{"formula": "amorphous SiO2", "case": "one HF molecule, at one cell's bottleneck, in a ring of 10 Si and 10 O atoms, centred 2.34 Å from the nearest atom of the undisturbed glass, closest contact H to O 1.68 Å, at the transition state", "xc": "r2SCAN+rVV10", "remark": "a learned potential made the glass", "molecular Bader charge [e]": -0.05, "intramolecular bond distance [angstrom]": 0.947, "maximum atomic displacement of the glass [angstrom]": 0.39, "strain energy stored in the glass [eV]": 0.18}
{"formula": "silicon oxycarbide (amorphous, 9 at% C, 0 at% H, model formula Si42C10O64)", "case": "one H2 molecule, at one cell's bottleneck, in a ring of 10 Si, 1 C and 9 O atoms, centred 2.33 Å from the nearest atom of the undisturbed glass, closest contact H to O 2.20 Å, at the transition state", "xc": "r2SCAN+rVV10", "remark": "the glass is a bond-switching model", "molecular Bader charge [e]": 0.00, "intramolecular bond distance [angstrom]": 0.743, "maximum atomic displacement of the glass [angstrom]": 0.15, "strain energy stored in the glass [eV]": 0.04}
{"formula": "amorphous-phase Ta2O5", "case": "one N2 molecule, at one cell's lowest site, centred 2.46 Å from the nearest atom of the undisturbed glass, closest contact N to O 2.53 Å, at rest", "xc": "r2SCAN+rVV10", "remark": "a learned potential made the glass", "molecular Bader charge [e]": -0.05, "intramolecular bond distance [angstrom]": 1.112, "maximum atomic displacement of the glass [angstrom]": 0.31, "strain energy stored in the glass [eV]": 0.17}
{"formula": "amorphous-phase Al2SiO5", "case": "one N2 molecule, at one cell's lowest site, centred 2.6 Å from the nearest atom of the undisturbed glass, closest contact N to O 2.67 Å, at rest", "xc": "r2SCAN+rVV10", "remark": "a learned potential made the glass", "molecular Bader charge [e]": -0.04, "intramolecular bond distance [angstrom]": 1.113, "maximum atomic displacement of the glass [angstrom]": 0.15, "strain energy stored in the glass [eV]": 0.09}
{"formula": "porous organosilicate glass (SiCOH) with two methyl groups to three Si (modelled as Si27C18O45H54)", "case": "one HCl molecule, at one cell's bottleneck, centred 3.03 Å from the nearest atom of the undisturbed glass, closest contact H to H 2.36 Å, at the transition state", "xc": "r2SCAN+rVV10", "remark": "the glass is a bond-switching model; the gas only turns or shifts at the saddle; the top is approximate, as no saddle converged", "molecular Bader charge [e]": 0.01, "intramolecular bond distance [angstrom]": 1.280, "maximum atomic displacement of the glass [angstrom]": 0.14, "strain energy stored in the glass [eV]": 0.01}
{"formula": "a-SiC:H with 42 at.% H (modeled as Si40C44H60)", "case": "one H2 molecule, at one cell's lowest site, centred 2.74 Å from the nearest atom of the undisturbed glass, closest contact H to H 2.60 Å, at rest", "xc": "r2SCAN+rVV10", "remark": "the glass is a bond-switching model", "molecular Bader charge [e]": 0.00, "intramolecular bond distance [angstrom]": 0.747, "maximum atomic displacement of the glass [angstrom]": 0.05, "strain energy stored in the glass [eV]": 0.00}
{"formula": "H-containing amorphous SiOCN (11 at.% H, simulated as Si40O40N18C10H14)", "case": "one H2 molecule, at one cell's bottleneck, in a ring of 8 Si, 1 C, 2 N and 5 O atoms, centred 2.15 Å from the nearest atom of the undisturbed glass, closest contact H to H 2.09 Å, at the transition state", "xc": "r2SCAN+rVV10", "remark": "the glass is a bond-switching model; the top is approximate, as no saddle converged", "molecular Bader charge [e]": 0.00, "intramolecular bond distance [angstrom]": 0.743, "maximum atomic displacement of the glass [angstrom]": 0.10, "strain energy stored in the glass [eV]": 0.01}
{"formula": "glassy phosphosilicate network of composition Si32P4O74 with 0.125 P atoms per Si", "case": "one NO molecule, at one cell's bottleneck, in a ring of 12 Si, 1 P and 13 O atoms, centred 2.22 Å from the nearest atom of the undisturbed glass, closest contact O to O 2.51 Å, at the transition state", "xc": "r2SCAN+rVV10", "remark": "the glass is a bond-switching model; the search can miss sites where the gas takes an electron or reacts", "molecular Bader charge [e]": -0.02, "molecular spin population as a fraction of that of the isolated molecule": 0.97, "intramolecular bond distance [angstrom]": 1.164, "maximum atomic displacement of the glass [angstrom]": 0.42, "strain energy stored in the glass [eV]": 0.29}
{"formula": "amorphous hydrogenated silicon nitride (SiN:H) with 20 atomic percent hydrogen (simulation cell Si44N62H26)", "case": "one NO molecule, at one cell's bottleneck, centred 1.28 Å from the nearest atom of the undisturbed glass, closest contact O to H 2.04 Å, at the transition state", "xc": "r2SCAN+rVV10", "remark": "the glass is a bond-switching model; the search can miss sites where the gas takes an electron or reacts; for the intact gas, which may also react with the glass; the gas reacts beyond the saddle", "molecular Bader charge [e]": -0.28, "molecular spin population as a fraction of that of the isolated molecule": 0.94, "intramolecular bond distance [angstrom]": 1.199, "maximum atomic displacement of the glass [angstrom]": 1.35, "strain energy stored in the glass [eV]": 1.20}
{"formula": "hydrogen-containing amorphous carbon (36 at.% H, cell formula C96H54)", "case": "one triplet O2 molecule, at one cell's bottleneck, in a ring of 21 C atoms, centred 1.44 Å from the nearest atom of the undisturbed glass, closest contact O to H 1.94 Å, at the transition state", "xc": "r2SCAN+rVV10", "remark": "the glass is a bond-switching model; the search can miss sites where the gas takes an electron or reacts", "molecular Bader charge [e]": -0.14, "molecular spin population as a fraction of that of the isolated molecule": 0.93, "intramolecular bond distance [angstrom]": 1.235, "maximum atomic displacement of the glass [angstrom]": 0.66, "strain energy stored in the glass [eV]": 0.46}
{"formula": "hydrogenated amorphous silicon carbonitride (a-SiCN:H, 21 at.% H, Si46N32C26H28 cell)", "case": "one N2 molecule, at one cell's lowest site, centred 1.79 Å from the nearest atom of the undisturbed glass, closest contact N to H 2.41 Å, at rest", "xc": "r2SCAN+rVV10", "remark": "the glass is a bond-switching model; bonds of the glass change; for the intact gas, which may also react with the glass; counted from a lower form of the glass", "molecular Bader charge [e]": -0.04, "intramolecular bond distance [angstrom]": 1.114, "maximum atomic displacement of the glass [angstrom]": 3.20, "strain energy stored in the glass [eV]": 0.01}
{"formula": "amorphous carbon-doped silicon oxide (SiCOH) with a methyl/Si molar ratio of unity (represented by Si22C22O33H66)", "case": "one N2 molecule, at one cell's bottleneck, centred 1.54 Å from the nearest atom of the undisturbed glass, closest contact N to H 2.46 Å, at the transition state", "xc": "r2SCAN+rVV10", "remark": "the glass is a bond-switching model; the gas only turns or shifts at the saddle; the top is approximate, as no saddle converged", "molecular Bader charge [e]": -0.02, "intramolecular bond distance [angstrom]": 1.112, "maximum atomic displacement of the glass [angstrom]": 2.17, "strain energy stored in the glass [eV]": 0.47}
{"formula": "amorphous SiO2 with one OH group to six Si (modelled as Si36O75H6)", "case": "one triplet O2 molecule, at one cell's bottleneck, in a ring of 11 Si and 11 O atoms, centred 1.69 Å from the nearest atom of the undisturbed glass, closest contact O to O 2.45 Å, at the transition state", "xc": "r2SCAN+rVV10", "remark": "the glass is a bond-switching model; the search can miss sites where the gas takes an electron or reacts", "molecular Bader charge [e]": -0.03, "molecular spin population as a fraction of that of the isolated molecule": 0.98, "intramolecular bond distance [angstrom]": 1.224, "maximum atomic displacement of the glass [angstrom]": 1.80, "strain energy stored in the glass [eV]": 0.49, "locked-in strain energy following removal of the guest species [eV]": 0.03}
{"formula": "H-containing amorphous SiBCN (8 at.% H, simulated as Si28B24N54C8H10)", "case": "one H2 molecule, at one cell's bottleneck, in a ring of 3 Si, 4 B, 1 C and 6 N atoms, centred 1.54 Å from the nearest atom of the undisturbed glass, closest contact H to H 1.79 Å, at the transition state", "xc": "r2SCAN+rVV10", "remark": "the glass is a bond-switching model; for the intact gas, which may also react with the glass", "molecular Bader charge [e]": -0.01, "intramolecular bond distance [angstrom]": 0.741, "maximum atomic displacement of the glass [angstrom]": 0.24, "strain energy stored in the glass [eV]": 0.11}
{"formula": "amorphous-phase Si4O5N2", "case": "one Cl2 molecule, at one cell's bottleneck, in a ring of 8 Si, 4 N and 4 O atoms, centred 1.91 Å from the nearest atom of the undisturbed glass, closest contact Cl to O 2.50 Å, at the transition state", "xc": "r2SCAN+rVV10", "remark": "a learned potential made the glass; for the intact gas, which may also react with the glass", "molecular Bader charge [e]": 0.00, "intramolecular bond distance [angstrom]": 1.971, "maximum atomic displacement of the glass [angstrom]": 0.69, "strain energy stored in the glass [eV]": 2.11}
{"formula": "borophosphosilicate glass with three B and two P to 14 Si (modelled as Si28B6P4O75)", "case": "one HCl molecule, at one cell's bottleneck, centred 1.49 Å from the nearest atom of the undisturbed glass, closest contact H to O 1.97 Å, at the transition state", "xc": "r2SCAN+rVV10", "remark": "the glass is a bond-switching model; for the intact gas, which may also react with the glass; the gas reacts beyond the saddle", "molecular Bader charge [e]": 0.02, "intramolecular bond distance [angstrom]": 1.298, "maximum atomic displacement of the glass [angstrom]": 1.30, "strain energy stored in the glass [eV]": 1.47}
{"formula": "amorphous-phase Si2N2O", "case": "one H2 molecule, at one cell's bottleneck, in a ring of 7 Si, 5 N and 2 O atoms, centred 1.96 Å from the nearest atom of the undisturbed glass, closest contact H to O 1.99 Å, at the transition state", "xc": "r2SCAN+rVV10", "remark": "a learned potential made the glass", "molecular Bader charge [e]": -0.03, "intramolecular bond distance [angstrom]": 0.753, "maximum atomic displacement of the glass [angstrom]": 0.23, "strain energy stored in the glass [eV]": 0.25}
{"formula": "hydrogenated amorphous silicon carbonitride (a-SiCN:H, 39 at.% H, Si36N22C28H54 cell)", "case": "one NO molecule, at one cell's bottleneck, in a ring of 13 Si, 10 C and 3 N atoms, centred 1.89 Å from the nearest atom of the undisturbed glass, closest contact N to H 2.14 Å, at the transition state", "xc": "r2SCAN+rVV10", "remark": "the glass is a bond-switching model; the search can miss sites where the gas takes an electron or reacts", "molecular Bader charge [e]": -0.05, "molecular spin population as a fraction of that of the isolated molecule": 0.97, "intramolecular bond distance [angstrom]": 1.166, "maximum atomic displacement of the glass [angstrom]": 0.77, "strain energy stored in the glass [eV]": 0.20}
{"formula": "hydrogenated amorphous Si network (H12Si108) in which 10% of the atoms are H", "case": "one NH3 molecule, at one cell's lowest site, centred 2.64 Å from the nearest atom of the undisturbed glass, closest contact H to H 1.87 Å, at rest", "xc": "r2SCAN+rVV10", "remark": "a learned potential made the glass; bonds of the glass change; counted from a lower form of the glass", "molecular Bader charge [e]": -0.01, "largest bond distance within the molecule [angstrom]": 1.032, "maximum atomic displacement of the glass [angstrom]": 3.04, "strain energy stored in the glass [eV]": 0.64}
{"formula": "organosilicate glass (SiCOH) with CH2 as a quarter of its bridges (modelled as Si32C16O48H32)", "case": "one H2 molecule, at one cell's bottleneck, in a ring of 7 Si and 7 O atoms, centred 2.48 Å from the nearest atom of the undisturbed glass, closest contact H to O 2.25 Å, at the transition state", "xc": "r2SCAN+rVV10", "remark": "the glass is a bond-switching model", "molecular Bader charge [e]": -0.01, "intramolecular bond distance [angstrom]": 0.741, "maximum atomic displacement of the glass [angstrom]": 0.14, "strain energy stored in the glass [eV]": 0.04}
{"formula": "amorphous HfO2", "case": "one H2O molecule, at one cell's lowest site, centred 0.93 Å from the nearest atom of the undisturbed glass, closest contact H to O 1.51 Å, at rest", "xc": "r2SCAN+rVV10", "remark": "a learned potential made the glass; bonds of the glass change; for the intact gas, which may also react with the glass", "molecular Bader charge [e]": 0.01, "largest bond distance within the molecule [angstrom]": 1.019, "maximum atomic displacement of the glass [angstrom]": 1.52, "strain energy stored in the glass [eV]": 1.22, "locked-in strain energy following removal of the guest species [eV]": 0.38}
{"formula": "amorphous-phase TiO2", "case": "one H2O molecule, at one cell's bottleneck, centred 2.04 Å from the nearest atom of the undisturbed glass, closest contact H to O 1.59 Å, at the transition state", "xc": "r2SCAN+rVV10", "remark": "a learned potential made the glass; for the intact gas, which may also react with the glass; the gas only turns or shifts at the saddle; a lower path may be missing", "molecular Bader charge [e]": -0.01, "largest bond distance within the molecule [angstrom]": 0.990, "maximum atomic displacement of the glass [angstrom]": 0.46, "strain energy stored in the glass [eV]": 1.26}
{"formula": "OSG network (SiCOH) of composition Si30C10O55H30 with a third as many CH3 groups as silicon atoms", "case": "one NO molecule, at one cell's lowest site, centred 2.82 Å from the nearest atom of the undisturbed glass, closest contact O to H 2.70 Å, at rest", "xc": "r2SCAN+rVV10", "remark": "the glass is a bond-switching model; the search can miss sites where the gas takes an electron or reacts", "molecular Bader charge [e]": -0.02, "molecular spin population as a fraction of that of the isolated molecule": 0.99, "intramolecular bond distance [angstrom]": 1.166, "maximum atomic displacement of the glass [angstrom]": 0.10, "strain energy stored in the glass [eV]": 0.01}